DFT results

- InBiTe2(11-20) [R3m], 11.0 Å thick: TASK ionization energy 4.38 eV
- Au4In3Sb [Pmm2], Hg substituting for Au (next to 2 Au, 3 In and 4 Sb), 25% Hg: r2SCAN N(E) within ~0.4 eV of EF 0.360 states/eV per atom
- Hf4Pd [I4/mmm], Zr at the Hf position (Zr_{Hf}) (13-fold site), 1 out of 20: SOGGA N(E) within ~0.4 eV of EF 1.005 states/eV per atom
- CuZnO2 [P3m1], Bi at the Cu position (Bi_{Cu}), with 25% bismuth: WC N(E) within ~0.4 eV of EF 0.519 states/eV per atom
- Ag2Al2S3Se [C2], Na at the Ag position (Na_{Ag}), 1 out of 8: mBJ calculated widest DOS gap near the Fermi level EF 2.939 eV, calculated energy separation between the highest filled and lowest empty states 2.939 eV
- Rb5CuBiSb [R3m]: PET-OMat-S+D3(BJ) (machine-learned potential) Voigt–Reuss–Hill shear modulus 5.72 GPa, E_Hill 15.19 GPa, highest Γ-point phonon frequency of the simulation cell 217.6 1/cm, energy relative to the composition-weighted average of Rb5CuSb2 and Rb5CuBi2 in their R-3m forms 0.761 meV per atom, Hill-averaged Poisson ratio 0.327, speed of sound (longitudinal, polycrystalline) 2.276 km/s
- Zn4SSeTe2 [Amm2]: PBEsol formation energy from the elements -0.52 eV per atom
- Fe3Al [Fm-3m], vanadium at the Fe position (next to 4 Al and 4 Fe), 1 out of 24: MACE-MPA-0 (machine-learned potential) ΔE_sub 0.30 eV
- Hg2Zn5Se7 [Imm2], neutral Se vacancy (V_{Se}) (site 3 of 4), supercell of 28 atoms: r²SCAN+D3(BJ) calculated widest DOS gap near the Fermi level EF 0.837 eV, calculated energy separation between the highest filled and lowest empty states 0.837 eV
- LiMoOsAl [F-43m]: HSEsol N(E) within ~0.2 eV of EF 0.056 states/eV per atom
- Cd5ZnS5Te [P3m1], neutral Cd vacancy (site 5 of 5), 36-atom cell: r2SCAN mean outward displacement of first-shell atoms from the defect site -0.349 Å, maximum atomic displacement in the host lattice 0.400 Å
- SrHfPt(100) [P4/nmm], 4.7 Å thick: MS0 calculated VBM–CBM gap 0.00 eV
- CdTe [Pnma], (001) surface, 11.5 Å film: TPSS E_vac − E_CBM 3.96 eV; vs observed: CdTe (cubic, F-43m): electron affinity = 4.28 eV
- NiSi [Pmmn], Co at the Si position (Co_{Si}), with 6.25% cobalt: PBEsol lattice constant a 2.903 Å, cell parameter along the b axis 3.271 Å, c 4.713 Å, average distance from the impurity site to the 6 nearest atoms 2.439 Å, volume change per atom -1.124 %
- NiRh2S4 [I4_1/amd], Bi at the Ni position (Bi_{Ni}), 1 out of 4: PBEsol ΔE_sub 1.93 eV
- In4AlN3P2(11-20) [R3m], 3.7 Å thick: HSE06 E_vac − E_CBM 3.38 eV